Crystal; Space group; System; Theory; Result
rhombohedral perovskite AlLaO3; -; point defect Cd_Al, substitution level 1/8; PBE; "net spin magnetization integrated over the cell 1 Bohr magnetons; max. atomic spin moment ms 0.117 Bohr magnetons"
cubic TiZr3Ba4O12; Im-3m; -; r²SCAN+D3(BJ)-ATM; cell volume per atom 14 Å^3/atom
monoclinic CaGe2Sn3O6; Cm; -; PBEsol; formation energy per atom -1.5 eV per atom
monoclinic Al3Ag (001); C2/m; t_film = 9.6 Å; EAM (force field); surface energy 1.0 J/m2
cubic Cs2GeCl6 (111); Fm-3m; t_film = 5.9 Å; revPBE; theoretical lowest direct bandgap 2.467 eV
ZrN; P63/mmc; -; r2SCAN; density of states within about 0.4 eV of the Fermi energy 0.266 states/eV per atom
ThCr2Si2-type Co2LaP2; I4/mmm; point defect V_La^0, 25-atom supercell; r2SCAN; "density of states within about 0.4 eV of the Fermi energy 0.620 states/eV per atom; DOS spin polarization near EF 25.23 %; net spin magnetization integrated over the cell 5.252 Bohr magnetons; max. atomic spin moment ms 0.527 Bohr magnetons"
RhCo; P-6m2; -; PET-OMat-S (machine-learned potential); "VRH shear modulus G 107.5 GPa; Young's modulus (Voigt–Reuss–Hill average) 256.8 GPa; elastic constant C11 298.4 GPa; elastic constant C12 63.00 GPa; elastic constant C13 56.06 GPa; elastic constant C33 312.1 GPa"
tetradymite-type Bi2Se2Te; -; 2D form, 1 layer thick; r2SCAN; valence band maximum below the vacuum level 6.2 eV
monoclinic SnTiSe4; C2/m; 2D form, 2-layer slab; PBE+D3(BJ); density of states within about 0.2 eV of the Fermi energy 0.223 states/eV per atom
monoclinic NbTaScLaO8; C2; -; LDA; bulk elastic modulus 167 GPa
rock-salt HfN; Fm-3m; (001) surface, 4.5 Å film; WC; density of states within about 0.2 eV of the Fermi energy 0.472 states/eV per atom